* full-Heusler Co₂MnGa: PBEsol+DMFT largest lasting moment of a d shell in the paramagnet 3.294 μB, largest instantaneous moment of a d shell 3.505 μB
* Ru2AlSi (P4/mmm), Pt substituting for Ru, 1 in 16: PBEsol+DMFT largest lasting moment of a d shell in the paramagnet 0.042 μB, largest instantaneous moment of a d shell 1.391 μB
* iridium cobalt silicide IrCo₃Si₂ (Pmc2₁): PBEsol+DMFT largest lasting moment of a d shell in the paramagnet 0.348 μB, largest instantaneous moment of a d shell 1.420 μB, mass enhancement of the quasiparticles 1.510
* magnesium rhodium bismuth oxide MgRh₂BiO₆ (R3): PBEsol+DMFT largest lasting moment of a d shell in the paramagnet 0.083 μB, largest instantaneous moment of a d shell 1.167 μB
* Sn2TiTe3Se3 (P1): PBEsol+DMFT largest lasting moment of a d shell in the paramagnet 0.097 μB, largest instantaneous moment of a d shell 1.512 μB, mass enhancement of the quasiparticles 1.036
* intermetallic CoAg₇ (Fmmm): PBEsol+DMFT largest lasting moment of a d shell in the paramagnet 1.852 μB, largest instantaneous moment of a d shell 1.943 μB
* magnesium copper oxide MgCu₂O₄ (Imma): PBEsol+DMFT largest lasting moment of a d shell in the paramagnet 0.521 μB, largest instantaneous moment of a d shell 1.004 μB
* intermetallic Mn₂Co₃Ni₃ (P4mm), Cu_Co (next to 4 Co, 4 Mn and 4 Ni), Cu doping level: 16.7%: PBEsol+DMFT largest lasting moment of a d shell in the paramagnet 2.972 μB, largest instantaneous moment of a d shell 3.290 μB
* intermetallic Fe₃Pt₅CoNi (Pm): PBEsol+DMFT largest lasting moment of a d shell in the paramagnet 2.763 μB, largest instantaneous moment of a d shell 2.944 μB
* hafnium zirconium nickel arsenide Hf₂ZrNi₄As₄ (I4̄2m): PBEsol+DMFT largest lasting moment of a d shell in the paramagnet 0.022 μB, largest instantaneous moment of a d shell 0.992 μB
* barium manganese phosphide BaMnP (P4/nmm): PBEsol+DMFT largest lasting moment of a d shell in the paramagnet 1.653 μB, largest instantaneous moment of a d shell 2.450 μB, mass enhancement of the quasiparticles 3.327
* platinum nickel arsenide Pt₅NiAs (Pmmm), P_As, 1/4 substitution: PBEsol+DMFT largest lasting moment of a d shell in the paramagnet 0.585 μB, largest instantaneous moment of a d shell 1.064 μB
* intermetallic MnSn(101̄1) surface (P6/mmm), t_film = 4.2 Å: PBEsol+DMFT largest lasting moment of a d shell in the paramagnet 3.706 μB, largest instantaneous moment of a d shell 3.808 μB
* intermetallic RhCo₂ (Fd3̄m): PBEsol+DMFT largest lasting moment of a d shell in the paramagnet 0.889 μB, largest instantaneous moment of a d shell 1.655 μB
* intermetallic MgMnAu₂(110) surface (P4/mmm), t_film = 4.5 Å: PBEsol+DMFT largest lasting moment of a d shell in the paramagnet 3.902 μB, largest instantaneous moment of a d shell 3.962 μB
* manganese platinum germanide MnPtGe (P6̄m2), (112̄0)-oriented surface, t_film = 10.6 Å: PBEsol+DMFT largest lasting moment of a d shell in the paramagnet 3.730 μB, largest instantaneous moment of a d shell 3.852 μB
* Rb3CrH6 (Fm-3m): PBEsol+DMFT largest lasting moment of a d shell in the paramagnet 3.292 μB, largest instantaneous moment of a d shell 3.469 μB
* Mg2GeO4 (Fd-3m), Cu substituting for Ge, 25% Cu: PBEsol+DMFT largest lasting moment of a d shell in the paramagnet 0.526 μB, largest instantaneous moment of a d shell 1.043 μB
* Co2Cu2Al (I4/mmm), (001) surface, 14.2 Å film: PBEsol+DMFT largest lasting moment of a d shell in the paramagnet 0.606 μB, largest instantaneous moment of a d shell 1.450 μB, mass enhancement of the quasiparticles 1.892
* Rb2NiBr4Cl2 (I4/mmm), (101) surface, 5.8 Å film: PBEsol+DMFT largest lasting moment of a d shell in the paramagnet 0.000 μB, largest instantaneous moment of a d shell 1.137 μB
* intermetallic FeCoPt₆Ni₆ (Cm): PBEsol+DMFT largest lasting moment of a d shell in the paramagnet 2.758 μB, largest instantaneous moment of a d shell 2.937 μB
* intermetallic Fe₄CoPt₂Ni(110) surface (P4mm), t_film = 3.8 Å: PBEsol+DMFT largest lasting moment of a d shell in the paramagnet 2.919 μB, largest instantaneous moment of a d shell 3.034 μB
* elemental silicon-III, Cr_Si, 1/64 substitution: PBEsol+DMFT largest lasting moment of a d shell in the paramagnet 3.215 μB, largest instantaneous moment of a d shell 3.492 μB
* Ti₂V₂CN₃(112̄0) surface (R3̄m), t_film = 4.4 Å: PBEsol+DMFT largest lasting moment of a d shell in the paramagnet 0.303 μB, largest instantaneous moment of a d shell 1.755 μB, mass enhancement of the quasiparticles 1.293
* gamma2-Mn₅Al₈ (R3m), Na_Mn (next to 3 Al and 9 Mn), 1/10 substitution: PBEsol+DMFT largest lasting moment of a d shell in the paramagnet 2.825 μB, largest instantaneous moment of a d shell 3.142 μB
* Ti₂V₂C₃N (R3̄m), neutral v_V, supercell of 32 atoms: PBEsol+DMFT largest lasting moment of a d shell in the paramagnet 0.118 μB, largest instantaneous moment of a d shell 1.724 μB
* intermetallic CrCo₇ (Fm3̄m): PBEsol+DMFT largest lasting moment of a d shell in the paramagnet 1.087 μB, largest instantaneous moment of a d shell 2.415 μB
* intermetallic Pt₃Ni (Pmmm): PBEsol+DMFT largest lasting moment of a d shell in the paramagnet 0.362 μB, largest instantaneous moment of a d shell 1.054 μB, mass enhancement of the quasiparticles 1.339
* VS₂N₃Cl₂ (P1̄): PBEsol+DMFT largest lasting moment of a d shell in the paramagnet 0.026 μB, largest instantaneous moment of a d shell 1.585 μB
* rubidium vanadium bromide RbVBr₃, (10-10) film, approx. thickness 13 Å, Cs instead of the outermost Rb: PBEsol+DMFT largest lasting moment of a d shell in the paramagnet 2.954 μB, largest instantaneous moment of a d shell 3.046 μB
* fluorite-type cobalt disilicide, Cd_Si, Cd doping level: 25%: PBEsol+DMFT largest lasting moment of a d shell in the paramagnet 0.087 μB, largest instantaneous moment of a d shell 1.303 μB
* rhombohedral bismuth iron oxide (R3c), Rh_Bi, 1/8 substitution: PBEsol+DMFT largest lasting moment of a d shell in the paramagnet 4.706 μB, largest instantaneous moment of a d shell 4.733 μB